Calculated properties

Within PBE+U, Ni2N2O7 (space group C2/m) is found to have a V/N of 9 Å^3/atom.